Formula, Symmetry, System, Method, Remark, Result
4H-carborundum, -, "vanadium-for-C substitution, 4H polytype, quasi-cubic C site, neutral charge state with 3 unpaired electrons, V relaxed off-site into an interstitial–vacancy-like pair, defect concentration 1 × 10²⁰ cm⁻³, directionally averaged", HSE06 (partly with r2SCAN force constants) + T-matrix and Boltzmann transport, "the same calculation in r2SCAN missed its lab check; leaves out scattering by the defect's spin or reorientation; from a small supercell, whose images affect the defect strongly", reduction of the lattice thermal conductivity at 300 K 61 %; added thermal resistivity at 300 K 3.3 m K/kW
zinc-blende GeSi, -, "Al_i, ordered structure, +1 charge state, defect concentration 1×10²⁰ cm⁻³, electron-phonon scattering neglected", r2SCAN + T-matrix and Boltzmann transport, "this method missed its lab check on dopants that give free carriers; the real, disordered material conducts heat much less well", reduction of the lattice thermal conductivity at 300 K 45 %; added thermal resistivity at 300 K 6.4 m K/kW
alpha-Ga2O3, R-3c, "vacancy on Ga's site, charge -3, no free-carrier scattering, 1e20 defects/cm³, averaged over directions", r2SCAN + T-matrix and Boltzmann transport, this method missed its lab check on dopants that give free carriers; the defect's scattering is probably a little low; the change in the bonds probably reaches beyond the atoms calculated; a lower structure may have been missed; this charge state may not be the stable one, reduction of the lattice thermal conductivity at 300 K 20 %; added thermal resistivity at 300 K 15 m K/kW
indium monoarsenide, -, "Li_i, 1E20 defects/cc, defect charge +1, free-carrier scattering off", PBEsol (partly with r2SCAN force constants) + T-matrix and Boltzmann transport, the same calculation in r2SCAN missed its lab check on dopants that give free carriers; the defect's scattering is probably a little low; the host's gap nearly or wholly closes in this functional, reduction of the lattice thermal conductivity at 300 K 19 %; added thermal resistivity at 300 K 12 m K/kW
gallium mononitride, -, "Sn_Ga, +1 charge state, 1 × 10²⁰ defects per cm³, excluding scattering by free carriers, isotropic average", r2SCAN + T-matrix and Boltzmann transport, this method missed its lab check on dopants that give free carriers; the defect's scattering is probably a little low, reduction of the lattice thermal conductivity at 300 K 33 %; added thermal resistivity at 300 K 2.1 m K/kW
rutile germanium(IV) oxide, "P42/mnm, #136", "S_O, direction-averaged, at a neutral defect density of 1e20 cm^-3", PBEsol (partly with r2SCAN force constants) + T-matrix and Boltzmann transport, the same calculation in r2SCAN missed its lab check, reduction of the lattice thermal conductivity at 300 K 20 %; added thermal resistivity at 300 K 5.4 m K/kW
bixbyite diindium trioxide, "Ia-3, #206", "Mg_In, In site with C2 symmetry, charge state +1, free-carrier scattering neglected, defect concentration 1 × 10²⁰ cm⁻³", PBEsol (partly with r2SCAN force constants) + T-matrix and Boltzmann transport, the same calculation in r2SCAN missed its lab check on dopants that give free carriers; the defect's scattering is probably a little low, reduction of the lattice thermal conductivity at 300 K 14 %; added thermal resistivity at 300 K 13 m K/kW
aluminium antimonide, -, "Zn_Al, 1E20 defects/cc, defect charge -1, free-carrier scattering off", PBEsol (partly with r2SCAN force constants) + T-matrix and Boltzmann transport, the same calculation in r2SCAN missed its lab check on dopants that give free carriers; the defect's scattering is probably a little low, reduction of the lattice thermal conductivity at 300 K 25 %; added thermal resistivity at 300 K 8.0 m K/kW
β-trisilicon tetranitride, -, "C_N, threefold-axis N site (2c), charge state 0, 1 unpaired spin, defect density 1 × 10^20 cm^-3, isotropic average", PBEsol (partly with r2SCAN force constants) + T-matrix and Boltzmann transport, the same calculation in r2SCAN missed its lab check; leaves out scattering by the defect's spin or reorientation; this method makes the pure crystal's conductivity far too high; a defect's relative effect may be much too large, reduction of the lattice thermal conductivity at 300 K 13 %
diamond (carbon), -, "Pt_C, 1 × 10^20 defects per cm^3, each with charge -1 and 3 unpaired electrons, no phonon scattering by free carriers", HSE06 (partly with r2SCAN force constants) + T-matrix and Boltzmann transport, "the same calculation in r2SCAN missed its lab check on dopants that give free carriers; leaves out scattering by the defect's spin or reorientation; from a small supercell, whose images affect the defect strongly", reduction of the lattice thermal conductivity at 300 K 82 %; added thermal resistivity at 300 K 1.7 m K/kW
aluminium arsenide, -, "Zn_Al, 1E20 defects/cc, defect charge -1, free-carrier scattering off", PBEsol (partly with r2SCAN force constants) + T-matrix and Boltzmann transport, the same calculation in r2SCAN missed its lab check on dopants that give free carriers; the defect's scattering is probably a little low, reduction of the lattice thermal conductivity at 300 K 40 %; added thermal resistivity at 300 K 9.4 m K/kW
aluminium nitride, -, "P_Al, +2 charge state, 1 × 10²⁰ defects per cm³, excluding scattering by free carriers, isotropic average", HSE06 (partly with r2SCAN force constants) + T-matrix and Boltzmann transport, the same calculation in r2SCAN missed its lab check on dopants that give free carriers; the defect's scattering is probably a little low, reduction of the lattice thermal conductivity at 300 K 24 %; added thermal resistivity at 300 K 0.95 m K/kW
rhombohedral IGZO, "R3m, #160", "Sn_Zn, ordered cell, q = +2, no phonon-electron scattering, n_def = 1e20 cm⁻³, isotropic average", r2SCAN + T-matrix and Boltzmann transport, "this method missed its lab check on dopants that give free carriers; the defect's scattering is probably a little low; the real, disordered material conducts heat much less well; probably a little high, from the phonon mesh", reduction of the lattice thermal conductivity at 300 K 13 %; added thermal resistivity at 300 K 5.9 m K/kW
diamond cubic Si, Fd-3m, "vacancy on Si's site, charge +2, no free-carrier scattering, 1e20 defects/cm³", HSE06 (partly with r2SCAN force constants) + T-matrix and Boltzmann transport, "the same calculation in r2SCAN missed its lab check on dopants that give free carriers; the change in the bonds probably reaches beyond the atoms calculated; from a small supercell, whose images affect the defect strongly; a lower structure may have been missed; this charge state may not be the stable one; rough, as an atom is too loosely held to be harmonic", reduction of the lattice thermal conductivity at 300 K 72 %; added thermal resistivity at 300 K 15 m K/kW
m-hafnium(IV) oxide, -, "vacancy on O's site, 3-fold O site, q = 0, 1e20 cm⁻³ defects, isotropic average", PBEsol (partly with r2SCAN force constants) + T-matrix and Boltzmann transport, the same calculation in r2SCAN missed its lab check; the host's anharmonic force constants fit less well than usual; a lower structure may have been missed; this charge state may not be the stable one, reduction of the lattice thermal conductivity at 300 K 12 %; added thermal resistivity at 300 K 11 m K/kW
rutile tin(IV) oxide, "P42/mnm, #136", "Ca_Sn, -2 charge state, 1 × 10²⁰ defects per cm³, excluding scattering by free carriers, isotropic average", PBEsol (partly with r2SCAN force constants) + T-matrix and Boltzmann transport, the same calculation in r2SCAN missed its lab check on dopants that give free carriers; the defect's scattering is probably a little low, reduction of the lattice thermal conductivity at 300 K 19 %; added thermal resistivity at 300 K 6.3 m K/kW
zinc-blende GaAs, F-43m, "Pb on Ga's site, charge +1, no free-carrier scattering, 1e20 defects/cm³", HSE06 (partly with r2SCAN force constants) + T-matrix and Boltzmann transport, "the same calculation in r2SCAN missed its lab check on dopants that give free carriers; the defect's scattering is probably a little low; from a small supercell, whose images affect the defect strongly", reduction of the lattice thermal conductivity at 300 K 45 %; added thermal resistivity at 300 K 18 m K/kW
zinc-blende boron monophosphide, "F-43m, #216", "Ge_B, 1E20 defects/cc, defect charge +1, free-carrier scattering off", PBEsol (partly with r2SCAN force constants) + T-matrix and Boltzmann transport, "the same calculation in r2SCAN missed its lab check on dopants that give free carriers; from a small supercell, whose images affect the defect strongly", reduction of the lattice thermal conductivity at 300 K 65 %; added thermal resistivity at 300 K 3.8 m K/kW
c-boron nitride, -, "Zr_B, 1E20 defects/cc, defect charge +1, free-carrier scattering off", r2SCAN + T-matrix and Boltzmann transport, this method missed its lab check on dopants that give free carriers; the defect's scattering is probably a little low, reduction of the lattice thermal conductivity at 300 K 67 %; added thermal resistivity at 300 K 2.5 m K/kW
indium monophosphide, -, "Pb_In, 1E20 defects/cc, defect charge +1, free-carrier scattering off", r2SCAN + T-matrix and Boltzmann transport, this method missed its lab check on dopants that give free carriers; the defect's scattering is probably a little low, reduction of the lattice thermal conductivity at 300 K 56 %; added thermal resistivity at 300 K 20 m K/kW
gallium monophosphide, -, "As_P, charge state 0, 1×10²⁰ defects per cm³", PBEsol (partly with r2SCAN force constants) + T-matrix and Boltzmann transport, the same calculation in r2SCAN missed its lab check, reduction of the lattice thermal conductivity at 300 K 38 %; added thermal resistivity at 300 K 6.3 m K/kW
wurtzite BeO, P63mc, "C on Be's site, charge +2, no free-carrier scattering, 1e20 defects/cm³, averaged over directions", PBEsol (partly with r2SCAN force constants) + T-matrix and Boltzmann transport, the same calculation in r2SCAN missed its lab check on dopants that give free carriers; the defect's scattering is probably a little low, reduction of the lattice thermal conductivity at 300 K 48 %; added thermal resistivity at 300 K 2.5 m K/kW
gallium(III) antimonide, -, "B_Ga, charge state 0, 1×10²⁰ defects per cm³", PBEsol (partly with r2SCAN force constants) + T-matrix and Boltzmann transport, the same calculation in r2SCAN missed its lab check; the host's gap nearly or wholly closes in this functional, reduction of the lattice thermal conductivity at 300 K 30 %; added thermal resistivity at 300 K 14 m K/kW
zinc-blende AlP, F-43m, "Ge on P's site, charge -1, no free-carrier scattering, 1e20 defects/cm³", r2SCAN + T-matrix and Boltzmann transport, this method missed its lab check on dopants that give free carriers; the defect's scattering is probably a little low, reduction of the lattice thermal conductivity at 300 K 45 %; added thermal resistivity at 300 K 7.8 m K/kW